## Al-P bond breaking by HF(aq) in AlP modeled as an AlCl2(H2O)-PH2 cluster, extra explicit waters: 3, etchant: 1 M, path: new group binds to the metal first
LC-ωPBE-D3(BJ)/SMD//B3LYP-D4 results
remark: this method missed its lab check; the metal has fewer neighbors than in many solids, so may react far more easily than its film; the metal may hold too few waters; ωB97M-V's barriers on metals are below measured ones
Δ‡G at 25 °C (greatest increase from the reactants or any preceding local minimum): 57.7 kJ/mol
log10 of the Eyring rate constant per bond (s⁻¹) at 25 °C and 1 M etchant: 2.7

## chlorine-modified reconstructed m-HfO2(001), with O replaced by 2 Cl (5.7 per 100 Å²), recoil ejection of HfCl4 from the surface, 3.703 eV outward normal kick, whole HfCl4 moiety with shared ligands, anchored by 1 Hf-O and 2 Cl-Hf bonds, Hf 1.98 Å below the highest atom, 1.06 nm² cell, 0 K, 1 trajectory
r2SCAN molecular dynamics results
remark: may be off, as the trajectory didn't conserve energy well
HfCl4 restoring force (t = 38.04 fs): 2.76 eV/Å
HfCl4 restoring force (t = 83.04 fs): 2.09 eV/Å
HfCl4 restoring force (t = 152.04 fs): 0.41 eV/Å
HfCl4 restoring force (t = 233.04 fs): 0.15 eV/Å
HfCl4 restoring force (t = 320.03 fs): 0.04 eV/Å
HfCl4 restoring force (t = 407.03 fs): 0.03 eV/Å

## Ru (ruthenium) in P63/mmc, ordered alloy with Cd on 1 of 16 Ru sites, P-6m2 Ru15Cd cell, zero net charge, [0001] tensile loading, transverse and shear stresses relaxed
DFT (r2SCAN) results
remark: run without spin, though a magnetic state lies lower at the highest stress
elastic strain energy per atom under a tensile strain of 1%: 1.9 meV/atom
elastic strain energy per atom under a tensile strain of 2.5%: 12.0 meV/atom
elastic strain energy per atom under a tensile strain of 5%: 45.1 meV/atom
elastic strain energy per atom under a tensile strain of 7.5%: 94.1 meV/atom
elastic strain energy per atom under a tensile strain of 10%: 151.5 meV/atom
elastic strain energy per atom under a tensile strain of 12.5%: 211.6 meV/atom

## beta-gallium oxide, Se_O center, charge +1, spin 1/2, on the O site with 3 Ga at a mean 1.91 Å, about C1 symmetry, nucleus: Ga with 3 O at 1.81 to 1.83 Å and 1 Se at 2.32 Å, 2.32 Å from the atom with the most spin
PBEsol on HSE06 geometries results
remark: this charge is never the stable one
⁶⁹Ga nuclear quadrupole coupling eQV_zz/h: 34.2 MHz
Voronoi spin population of the atom: 0.002 electrons

## ZnSnO3 in the amorphous state, one H2O molecule, at the minimum-energy site of one simulation cell, centre 1.4 Å from the closest atom of the guest-free glass, closest contact H···O = 1.35 Å
r2SCAN on r2SCAN+rVV10 geometries results
remark: not checked against measurements; a learned potential made the glass; bonds of the glass change; for the intact gas, which may also react with the glass; the energy may include a settling of the glass
ΔE_sol (free gas → dissolved state, negative if exothermic): -0.24 eV

## a-In–Ga–Zn–O with cation ratio In:Ga:Zn = 2:1:1, nearest metal to an H on metal at interstitial H (charge -1)
LAK ΔSCF on r2SCAN geometries results
remark: not checked against measurements; a learned potential made the glass; without the cell's charged background, about 0.2 eV higher per unit of positive charge; some sites aren't minima in HSE06; some sites include a lasting rearrangement of the glass; most sites probably have a lower form
In 3d BE shift vs. the defect-free film's In mean (average of 14 In sites): -0.19 eV
lowest In 3d chemical shift from the mean indium binding energy in the defect-free film (14 sites where the atom is indium): -0.58 eV
maximum ΔEB(In 3d) over 14 In-occupied sites, referenced to the mean for In in the defect-free film: 0.28 eV
mean In 3d binding-energy shift of the 3 sites coordinated by 4 O and 1 H, referenced to the mean for In in the defect-free film: -0.32 eV
mean In 3d binding-energy shift of the 10 sites coordinated by 5 O and 1 H, referenced to the mean for In in the defect-free film: -0.18 eV

## C_O-H complex near the a-HfO2/a-InGa3Zn2O8 interface, at a depth of 6.8 Å in amorphous InGa3Zn2O8 from interface 2
hybrid DFT (HSE06) results
remark: one site in one model; one charge is only metastable; includes a wider rearrangement of the stack; an unsure charge correction; its depth differs with its charge; this method missed its lab check
+5/+4 CTL referenced to the VBM of amorphous InGa3Zn2O8: 3.96 eV

## MgF2(110) slab, reaction Mg* + 2 F* + 2 Si(CH3)3(OCH3)(g) → Mg vacancy + Mg(OCH3)2(g) + 2 SiF(CH3)3(g) at a top Mg atom (originally bonded to 5 F), 1.58 nm² surface cell
RPBE//r2SCAN+rVV10 results
remark: r2SCAN+rVV10 missed its lab check on which materials etch
overall ΔE per removed atom: 4.58 eV

## the aqueous cleavage of the Si-Si bond of SiF2-Si on an edge of a ten-atom cage cut from silicon and capped with H, as on a (100) face (a cluster model of silicon) by HF2⁻ with NH4⁺, 3 further explicit waters, etchant at 1 mol/L, its parts already together, associative path
ωB97M-V/SMD//B3LYP-D4 results
remark: this method missed its lab check; no saddle was found, so a constrained structure stands in for it
Gibbs free energy of TS2 (Si–Si bond cleavage) relative to the separated reactants at 25 °C: 43.5 kJ/mol

## amorphous In-Ga-Zn oxide (In:Ga:Zn = 3:2:1), O atom (bonded to 2 In and 2 Ga; 3.66 Å from the defect) at an O vacancy (charge 0; the missing O was bonded to 3 In and 1 Ga; nearest metals Ga at 1.6 Å, In at 2.0 Å, In at 2.6 Å, In at 2.6 Å and In at 3.6 Å)
HSE06 on r2SCAN geometries results
remark: such values missed their lab check; a learned potential made the glass
oxygen-17 quadrupolar coupling C_Q: 1.86 MHz

## gaseous NiCl2(tmeda), name: dichloro(tetramethylethylenediamine)nickel
ωB97X-D3(BJ) results
zero point energy (ZPE): 6.313 eV

## an O vacancy near the interface of amorphous La2O3 on amorphous SiO2, 0.3 Å into the amorphous SiO2 from interface 1, at a site bonded to 2 La + 1 Si, Fermi level at the VBM of amorphous La2O3, against O2 molecules
HISS results
remark: one site in one model; not checked against measurements
E_f (q = +1): 3.45 eV
E_f (q = 0): 6.15 eV